{"compound": "reactant adduct in the vapor-phase protolysis step Al(CH3O)2F + CH3OH → Al(CH3O)3 + HF", "system": "S = 0", "method": "ωB97M-V//ωB97X-D3(BJ)", "remark": "not checked against measurements", "enthalpy relative to the separated reactants at 298 K [kJ mol⁻¹]": -111.6}
{"compound": "product complex of the vapor-phase ligand redistribution WOF4 + In(CH3)3 → WO(CH3)F3 + In(CH3)2F", "system": "S = 0", "method": "ωB97M-V//ωB97X-D3(BJ) (ωB97X-V for some structures)", "remark": "not checked against measurements", "enthalpy relative to the separated reactants at 298 K [kJ mol⁻¹]": -125.9}
{"compound": "reactant adduct in the vapor-phase protolysis step RhF6 + CH3SH → Rh(CH3S)F5 + HF", "system": "multiplicity = 4", "method": "PW6B95-D3(BJ)//ωB97X-D3(BJ)", "remark": "not checked against measurements", "enthalpy relative to the separated reactants at 298 K [kJ mol⁻¹]": -182.2}
{"compound": "the reactant complex of the gas-phase oxidative addition Cu(acac) + SiH2Cl2 → Cu(SiH2Cl)(acac)Cl", "system": "singlet; acac: acetylacetonate", "method": "PBE0-D3(BJ)//ωB97X-D3(BJ)", "remark": "not checked against measurements", "enthalpy relative to the separated reactants at 298 K [kJ mol⁻¹]": -71.1}
{"compound": "product complex of the gas-phase protolysis WH2Cp2 + HBr → WH2CpBr + CpH", "system": "S = 0", "method": "PW6B95-D3(BJ)//ωB97X-D3(BJ)", "remark": "not checked against measurements", "enthalpy relative to the separated reactants at 298 K [kJ mol⁻¹]": -17.2}
{"compound": "the reactant complex of the gas-phase ligand exchange HfH2Cl2 + BH3 → HfH3Cl + BH2Cl", "system": "singlet", "method": "PW6B95-D3(BJ)//ωB97X-D3(BJ)", "remark": "not checked against measurements", "enthalpy relative to the separated reactants at 298 K [kJ mol⁻¹]": -237.7}
{"compound": "reactant complex of the gas-phase abstraction by OH from Sc(N(CH3)2)3, giving Sc(CH3NCH2)(N(CH3)2)2 and H2O", "system": "multiplicity = 2", "method": "r²SCAN-D4//ωB97X-D3(BJ)", "remark": "not checked against measurements", "enthalpy relative to the separated reactants at 298 K [kJ mol⁻¹]": -334.1}
{"compound": "precursor complex in the gas-phase ligand metathesis of GeH(CH3)3 with Al(CH3)3 giving Ge(CH3)4 and AlH(CH3)2", "system": "S = 0", "method": "ωB97M-V//ωB97X-D3(BJ)", "remark": "not checked against measurements", "enthalpy relative to the separated reactants at 298 K [kJ mol⁻¹]": -28.0}
{"compound": "product complex of the gas-phase protolysis NiCp2 + PH3 → Ni(PH2)Cp + CpH", "system": "triplet electronic state", "method": "PW6B95-D3(BJ)//ωB97X-D3(BJ)", "remark": "not checked against measurements", "enthalpy relative to the separated reactants at 298 K [kJ mol⁻¹]": 84.7}
{"compound": "precursor complex in the gas-phase ligand metathesis of Ga(C2H5)2(CH3) with Al(CH3)3 giving Ga(C2H5)(CH3)2 and Al(C2H5)(CH3)2", "system": "S = 0", "method": "PW6B95-D3(BJ)//ωB97X-D3(BJ)", "remark": "not checked against measurements", "enthalpy relative to the separated reactants at 298 K [kJ mol⁻¹]": -65.8}
{"compound": "precursor complex in the gas-phase ligand metathesis of RuO(CH3)2F2 with Al(CH3)3 giving RuO(CH3)3F and Al(CH3)2F", "system": "S = 0", "method": "PBE0-D3(BJ)//ωB97X-D3(BJ)", "remark": "not checked against measurements", "enthalpy relative to the separated reactants at 298 K [kJ mol⁻¹]": -51.1}
{"compound": "reactant adduct in the vapor-phase protolysis step ScCl3 + PH3 → Sc(PH2)Cl2 + HCl", "system": "S = 0", "method": "r²SCAN-D4//ωB97X-D3(BJ)", "remark": "not checked against measurements", "enthalpy relative to the separated reactants at 298 K [kJ mol⁻¹]": -89.1}
{"compound": "intermediate of the gas-phase silylation Ir(Me-amd)(CO)2 + Si2H6 → Ir(SiH3)(CO)2 + SiH3N(C(CH3)(NCH3))(CH3)", "system": "singlet, whose only reacting bonds are the old Ir-N and the new Ir-Si; Me-amd: N,N'-dimethylacetamidinate", "method": "r²SCAN-D4//ωB97X-D3(BJ)", "remark": "not checked against measurements", "enthalpy relative to the separated reactants at 298 K [kJ mol⁻¹]": -92.4}
{"compound": "encounter complex of InCl3 and GeH2 preceding the gas-phase insertion that yields In(GeH2Cl)Cl2", "system": "S = 0", "method": "ωB97M-V//ωB97X-D3(BJ)", "remark": "not checked against measurements", "enthalpy relative to the separated reactants at 298 K [kJ mol⁻¹]": -118.4}
{"compound": "intermediate of the gas-phase reaction Ru(C2H5)Cp(CO)2 + Si(O)(OSiH3)2 → Ru(OSi(OSiH3)2(CH2CH3))Cp(CO)2", "system": "singlet, in which the incoming O or N is bound to a CO's carbon; second reactant: a molecular model of a silanone, which is an Si=O; surface modeled: silica", "method": "r²SCAN-D4//ωB97X-D3(BJ)", "remark": "not checked against measurements", "enthalpy relative to the separated reactants at 298 K [kJ mol⁻¹]": -111.6}
{"compound": "prereaction complex for the addition MoO2Cl2(g) + HCOOH(g) → MoO(HCOO)(OH)Cl2(g)", "system": "S = 0", "method": "ωB97M-V//ωB97X-D3(BJ)", "remark": "not checked against measurements", "enthalpy relative to the separated reactants at 298 K [kJ mol⁻¹]": -46.8}